DFT results

Task: estimate the r2SCAN+rVV10 result for amorphous Zr71Hf29 oxynitride with 37% N (remark: a learned potential made the glass).
Answer: gravimetric density 6.674 g cm⁻³, E 147 GPa, ⟨CN_cation⟩ 5.99, mean bond distance 2.141 Å and formation energy -2.88 eV per atom

Task: estimate the r2SCAN with HSE06's shift result for amorphous 29In$_{2}$O$_{3}$·46.5SnO$_{2}$·24.5ZnO (remark: a learned potential made the glass).
Answer: refractive index at 633 nm 2.103

Task: estimate the r2SCAN+rVV10 result for a-Si$_{0.72}$Ca$_{0.17}$Mg$_{0.11}$O$_{0.545}$N$_{0.784}$ (remark: a learned potential made the glass).
Answer: gravimetric density 2.885 g cm⁻³, E 141 GPa, ⟨CN_cation⟩ 4.40, mean bond distance 1.928 Å and formation energy -1.90 eV per atom

Q: What does r2SCAN with HSE06's shift give for amorphous 77.3HfO$_{2}$·22.7La$_{2}$O$_{3}$ (remark: a learned potential made the glass)?
A: The calculated Tauc optical gap is 5.49 eV and the refractive index at 633 nm is 2.070.

Q: What does r2SCAN with HSE06's shift give for amorphous 85.7SiO$_{2}$·5.7P$_{2}$O$_{5}$·5.1B$_{2}$O$_{3}$·3.4La$_{2}$O$_{3}$ (remark: a learned potential made the glass)?
A: The refractive index at 633 nm is 1.499.

Q: What does r²SCAN give for amorphous Ni$_{84}$Mo$_{16}$ alloy (remark: a learned potential made the glass)?
A: The gravimetric density is 9.375 g cm⁻³, the average number of nearest neighbors per atom is 12.2, the mean bond distance is 2.515 Å and the formation energy is 0.133 eV per atom.

Task: estimate the r2SCAN with HSE06's shift result for amorphous Ge36Sb16Te31Se17 (remark: a learned potential made the glass; this method failed a lab check: Tauc gap, between like materials).
Answer: calculated Tauc optical gap 0.499 eV

Task: estimate the r²SCAN result for amorphous 22Ta$_{2}$O$_{5}$·26.8HfO$_{2}$·26.8ZrO$_{2}$·24.4TiO$_{2}$ (remark: a learned potential made the glass).
Answer: low-frequency dielectric constant 19.8

Task: estimate the r²SCAN result for a-Si$_{54}$H$_{46}$ (1.848 g/cc) (remark: a learned potential made the glass).
Answer: low-frequency dielectric constant 8.55

Q: What does r²SCAN give for amorphous 82SiO$_{2}$·18CaO (remark: a learned potential made the glass)?
A: The low-frequency dielectric constant is 5.37.

Task: estimate the r2SCAN+rVV10 result for a-Ge$_{44}$As$_{18}$Se$_{38}$ (remark: a learned potential made the glass).
Answer: gravimetric density 4.805 g cm⁻³, E 34.2 GPa, average number of nearest neighbors per atom 3.08, mean bond distance 2.469 Å and formation energy -0.0600 eV per atom

Q: What does r2SCAN with HSE06's shift give for a-Al$_{0.37}$Si$_{0.37}$Zr$_{0.15}$B$_{0.11}$O$_{1.012}$N$_{0.499}$ (remark: a learned potential made the glass)?
A: The calculated Tauc optical gap is 4.11 eV and the refractive index at 633 nm is 1.860.

Q: What does r2SCAN+rVV10 give for a-Ge$_{22}$As$_{26}$Se$_{52}$ (remark: a learned potential made the glass)?
A: The gravimetric density is 4.420 g cm⁻³, the E is 18.4 GPa, the average number of nearest neighbors per atom is 2.69, the mean bond distance is 2.419 Å and the formation energy is -0.105 eV per atom.

Task: estimate the r²SCAN result for amorphous Ge45As17Se38 (remark: a learned potential made the glass).
Answer: low-frequency dielectric constant 18.1

Task: estimate the r2SCAN with HSE06's shift result for amorphous Ti51La27Nb22 oxide (remark: a learned potential made the glass).
Answer: calculated Tauc optical gap 4.29 eV and refractive index at 633 nm 2.230

Q: What does r2SCAN+rVV10 give for amorphous 42.1ZrO$_{2}$·40.9HfO$_{2}$·17La$_{2}$O$_{3}$ (remark: a learned potential made the glass)?
A: The gravimetric density is 6.911 g cm⁻³, the E is 118 GPa, the ⟨CN_cation⟩ is 6.50, the mean bond distance is 2.236 Å and the formation energy is -3.72 eV per atom.